Computed values

DFT (r2SCAN) gives Cu4PdU (#216) an EFG Vzz (Pd) of 0.46 ×10²¹ V/m², a Pd-site field-gradient asymmetry parameter of 0.91, a size of the Pd NMR quadrupolar coupling CQ of 7.38 MHz, a highest ν_NQR(Pd) of 1.98 MHz, an EFG Vzz (Cu) of -4.47 ×10²¹ V/m² and a Cu-site field-gradient asymmetry parameter of 0.06. r2SCAN+rVV10 gives Sr2BaCs3Cl9 (#164) an EFG Vzz (Ba) of -8.18 ×10²¹ V/m², a Ba-site field-gradient asymmetry parameter of 0.00, a size of the Ba NMR quadrupolar coupling CQ of 46.7 MHz, a highest ν_NQR(Ba) of 23.4 MHz, an EFG Vzz (Sr) of 0.58 ×10²¹ V/m² and a Sr-site field-gradient asymmetry parameter of 0.00. DFT (r2SCAN) gives CdInF5 (C2/c) an EFG Vzz (Cd) of -9.09 ×10²¹ V/m², a Cd-site field-gradient asymmetry parameter of 0.04, an EFG Vzz (In) of 9.09 ×10²¹ V/m², an In-site field-gradient asymmetry parameter of 0.38, a size of the In NMR quadrupolar coupling CQ of 170 MHz and a highest ν_NQR(In) of 27.9 MHz. DFT (r2SCAN) gives CuSc3N (#63) an EFG Vzz (Cu) of 3.89 ×10²¹ V/m², a Cu-site field-gradient asymmetry parameter of 0.41, a size of the Cu NMR quadrupolar coupling CQ of 20.7 MHz, a highest ν_NQR(Cu) of 10.6 MHz, an EFG Vzz (N) of -0.44 ×10²¹ V/m² and a N-site field-gradient asymmetry parameter of 0.83. DFT (r2SCAN) gives ZnIr8Y3 (#160) an EFG Vzz (Zn) of -1.90 ×10²¹ V/m², a Zn-site field-gradient asymmetry parameter of 0.00, a size of the Zn NMR quadrupolar coupling CQ of 5.61 MHz and a highest ν_NQR(Zn) of 1.68 MHz. DFT (r2SCAN) predicts that GaNiY2 (#123) has an EFG Vzz (Y) of -0.22 ×10²¹ V/m², an Y-site field-gradient asymmetry parameter of 0.00, an EFG Vzz (Ni) of 0.30 ×10²¹ V/m², a Ni-site field-gradient asymmetry parameter of 0.00, a size of the Ni NMR quadrupolar coupling CQ of 1.18 MHz and a highest ν_NQR(Ni) of 0.590 MHz. r2SCAN+rVV10 gives CrCuTe4 (#12) an EFG Vzz (Cu) of -4.47 ×10²¹ V/m², a Cu-site field-gradient asymmetry parameter of 0.10, a size of the Cu NMR quadrupolar coupling CQ of 23.8 MHz, a highest ν_NQR(Cu) of 11.9 MHz, an EFG Vzz (Cr) of 1.43 ×10²¹ V/m² and a Cr-site field-gradient asymmetry parameter of 0.15. r2SCAN+U predicts that NpIn2Br6 (#14) has an EFG Vzz (In) of 0.91 ×10²¹ V/m², an In-site field-gradient asymmetry parameter of 0.80, a size of the In NMR quadrupolar coupling CQ of 17.1 MHz and a highest ν_NQR(In) of 2.69 MHz. r2SCAN+rVV10 predicts that CrRb4Se4 (#137) has an EFG Vzz (Rb) of 2.82 ×10²¹ V/m², a Rb-site field-gradient asymmetry parameter of 0.54, a size of the Rb NMR quadrupolar coupling CQ of 9.10 MHz, a highest ν_NQR(Rb) of 4.77 MHz, an EFG Vzz (Cr) of 1.47 ×10²¹ V/m² and a Cr-site field-gradient asymmetry parameter of 0.00. DFT (r2SCAN) predicts that PaLi3O4 (#139) has an EFG Vzz (Pa) of -4.66 ×10²¹ V/m² and a Pa-site field-gradient asymmetry parameter of 0.00. DFT (r2SCAN) gives CuNiBaGe2 (#119) an EFG Vzz (Ba) of -5.47 ×10²¹ V/m², a Ba-site field-gradient asymmetry parameter of 0.00, a size of the Ba NMR quadrupolar coupling CQ of 31.2 MHz, a highest ν_NQR(Ba) of 15.6 MHz, an EFG Vzz (Ni) of 0.58 ×10²¹ V/m² and a Ni-site field-gradient asymmetry parameter of 0.00. DFT (r2SCAN) predicts that MnTiSc2Si2 (#115) has an EFG Vzz (Sc) of -1.03 ×10²¹ V/m², a Sc-site field-gradient asymmetry parameter of 0.05, a size of the Sc NMR quadrupolar coupling CQ of 5.49 MHz, a highest ν_NQR(Sc) of 1.18 MHz, an EFG Vzz (Ti) of 0.22 ×10²¹ V/m² and a Ti-site field-gradient asymmetry parameter of 0.00.